Br₁₀FeLa₆ (space group P4₁); r2SCAN+rVV10; field gradient Vzz (Fe): 17.3 ×10²¹ V/m²; field gradient's asymmetry (Fe): 0.08
Al₂C₃N₃Zr₈ (space group P-3m1); r2SCAN meta-GGA; electrons per atom (filled shells, N 2p): 4.1; band centre from the Fermi level (filled shells, N 2p): -5.29 eV
Ge₃Rh₄SnY₂ (space group P-4m2); r2SCAN meta-GGA; mean Bader basin volume (Y): 15.6 Å³; mean Bader basin volume (Rh): 20.6 Å³; mean Bader basin volume (Sn): 18.7 Å³; mean Bader basin volume (Ge): 16.7 Å³
Ge₂Nb₂Ru₃ (space group R3m); HSE06 hybrid DFT; calculated band gap: 0.70 eV
C12H13NO3 (space group P21); r2SCAN+rVV10; formation energy: -0.24 eV per atom
Ba₃Sr₂ (space group R-3m); r2SCAN meta-GGA; magnetic moment: 0.00 μB per atom
IrNi₂Ti (space group P4/mmm); r2SCAN meta-GGA; elastic constant (C11): 358 GPa; elastic constant (C12): 210 GPa; elastic constant (C13): 175 GPa; elastic constant (C33): 332 GPa; elastic constant (C44): 164 GPa; elastic constant (C66): 156 GPa
AlRh₂Zr (space group I4/mmm); r2SCAN meta-GGA; field gradient Vzz (Al): -0.05 ×10²¹ V/m²; field gradient's asymmetry (Al): 0.00; quadrupole coupling size (Al): 0.163 MHz; highest NQR line (Al): 0.049 MHz